Calculated properties

## amorphous InGaZnO4 (cooled at 3 K/ps), H atom (of a hydroxyl; nearest O at 0.999 and 1.60 Å; its O has Zn at 1.93 Å (which has 4 O), Zn at 2.04 Å (4 O), In at 2.23 Å (6 O)) at interstitial H (charge -1; as a hydroxyl; nearest metals Ga at 2.3 Å, Zn at 2.5 Å, Zn at 2.6 Å, In at 3.0 Å and Zn at 3.1 Å)
LAK on r2SCAN geometries results
remark: such values missed their lab check, which had only other elements; a learned potential made the glass; it may ionize in a larger cell; metals trap two of the electrons, and in HSE06 such forms are almost never as stable as charge +1
electric quadrupole coupling constant C_Q of the ²H nucleus: 0.186 MHz
quadrupole asymmetry parameter η: 0.09

## a-Si<sub>3</sub>N<sub>4</sub> slab terminated by NH<sub>2</sub> (4.3 nm⁻²) and NH (4.3 nm⁻²), (benzene)(1,3-cyclohexadiene)ruthenium adsorbed on a full inhibitor layer of acetylacetone (enol) (bound by Hacac + NH2* → C5H7O2* + NH3; 3.4 per nm²), less one molecule per cell,, surface cell area 1.16 nm²
optB88-vdW//r2SCAN+rVV10 results
remark: not checked against measurements; one patch of a glass that a learned potential made; the slab has a lower form
adsorption energy for molecular (undissociated) adsorption, negative if favorable: -0.87 eV

## aqueous [YCl<sub>2</sub>(OH)(H<sub>2</sub>O)<sub>4</sub>] complex, pentagonal-bipyramidal geometry, singlet state
ωB97M-V/SMD//B3LYP-D4 with no outer waters results
energy of the highest occupied molecular orbital: -9.945 eV
orbital energy of the possibly diffuse LUMO: 0.458 eV
continuum-model energy of solvation: -167.7 kJ mol⁻¹
electric dipole moment: 9.17 D

## subsurface N interstitial in Mo(110), weakest-bound of 3 N_ads per cell (5.3 nm⁻²) taken to its lowest-energy site with depth between 2.15 and 4.3 Å, the rest remaining N_ads
r2SCAN+rVV10 on rescaled rev-vdW-DF2 geometries results
remark: the same calculation in rev-vdW-DF2 missed its lab check on pure metals
energy referenced to nitrogen adsorbed on the surface: 1.71 eV